r²SCAN predicts that a P interstitial defect in AuAl2 (Fm-3m) (ground-state site, P displaces host Au from its site, 8-fold Al coordination, ejected Au off the lattice) has a d_min(P-Al) of 2.56 Å and a P offset from the closest perfect-lattice Au position (a vacancy) of 0.22 Å.